DFT results

hydroxylated α-Al2O3(0001), with 15.3 bridging OH per nm², surface O atom (bonded to H and 2 Al, and to Ga of the adsorbate; donating 2 H bonds to O; 0.1 Å above the adsorbate-free surface's top heavy atom) beside the adsorbed product of the step O-H* + GaEt3 → O-GaEt2* + C2H6, coverage 0.73 per nm²
functional: r2SCAN on r2SCAN+rVV10 geometries
remark: the product may have lower forms
Bader charge of O (ground state): -1.48 e
Bader charge of O (with the core hole, counting its charge): -0.93 e

bare Cu(111) slab, O atom (in C4H10AlO; bonded to C and Al, and to Cu of the surface) of the adsorbed product of the step AlMe2(OiPr) → AlMe(OiPr)* + Me*, adsorbed at a surface density of 1.14 × 10¹⁴ per cm²
functional: r2SCAN on r2SCAN+rVV10 geometries
remark: the product may have lower forms
Bader charge of O (ground state): -1.35 e
Bader charge of O (with the core hole, counting its charge): -0.81 e
adsorbate's gain of Bader electrons with the core hole (which overstates the charge transfer): 0.55

hydroxylated monoclinic HfO2(-111), with 2.3 terminal OH and 2.3 bridging OH per nm², O atom (in C6H15O3Ti; bonded to C and Ti, and to Hf of the surface) of the adsorbed product of the step O-Ti(OiPr)3* + H2O → O-Ti(OH)(OiPr)2* + iPrOH (earlier: Ti(OiPr)4 binds at O-H and loses OiPr as iPrOH), coverage 0.76 per nm²
functional: r2SCAN on r2SCAN+rVV10 geometries
remark: the product may have lower forms
Bader charge of O (ground state): -1.21 e
Bader charge of O (with the core hole, counting its charge): -0.73 e
adsorbate's gain of Bader electrons with the core hole (which overstates the charge transfer): 0.24

bare monoclinic ZrO2(-111), O atom (bonded to C and Si) of intact adsorbed Si(OEt)4, coverage 0.75 per nm²
functional: r2SCAN on r2SCAN+rVV10 geometries
Bader charge of O (ground state): -1.38 e
Bader charge of O (with the core hole, counting its charge): -0.79 e
adsorbate's gain of Bader electrons with the core hole (which overstates the charge transfer): 0.14

cubic Y$_{2}$O$_{3}$ in Ia$\bar{3}$, complex formed by a hafnium substitutional on yttrium and a native oxygen interstitial, charge state +1, at the Y site coordinated by 6 O at 2.25–2.33 Å
functional: r2SCAN
Bader charge of O (one atom 1.1 Å from the defect's centre): -0.74 e
Bader charge of O (one atom 1.5 Å from the defect's centre): -0.77 e
Bader charge of O (one atom 2.2 Å from the defect's centre): -1.43 e
Bader charge of O (mean over 2 atoms 2.3 Å from the defect's centre): -1.44 e
Bader charge of Y (one atom 2.9 Å from the defect's centre): 2.22 e
Bader charge of O (one atom 2.9 Å from the defect's centre): -1.43 e

amorphous Si3N4 with 4.3 F and 4.3 NH per nm², O atom (in CO; bonded to C) of reacted CO (inserted into a surface Si-N bond), coverage 0.86 per nm²
functional: r2SCAN on r2SCAN+rVV10 geometries
remark: one small patch, and a learned potential made the glass; the surface is metastable, as it has a lower form; other products may be lower
Bader charge of O (ground state): -1.18 e
Bader charge of O (with the core hole, counting its charge): -0.68 e
adsorbate's gain of Bader electrons with the core hole (which overstates the charge transfer): 0.48

Ge in Fd-3m, O on Ge's site at the intrinsic stacking fault on (111), charge 0
functional: r2SCAN (VASP)
Bader charge of O (on the site nearest the fault plane): -1.2 e
shortest O-Ge distance (on the site nearest the fault plane): 1.859 Å
displacement of O off its site (on the site nearest the fault plane): 0.91 Å
Bader charge of O (far from the fault): -1.2 e
shortest O-Ge distance (far from the fault): 1.855 Å
displacement of O off its site (far from the fault): 0.96 Å

amorphous Al2O3 between TaN(001) electrodes with 4.8 more O per nm², added O atom (bonded to 1 Ta at 1.77 Å and 1 Al at 1.91 Å with an angle of 168°; 2.0 Å into the amorphous Al2O3 from the electrode's outer plane) at interstitial O (2.0 Å into the amorphous Al2O3 from the electrode's outer plane) in a stack
functional: r2SCAN
remark: one small model of the interface; the stack has a lower, rebuilt form; includes a wider rearrangement of the stack; atoms move off their sites
Bader charge of O (ground state): -1.19 e
gain of electrons on the atom with a core hole (in the bands within about 1 eV of the Fermi level): 0.00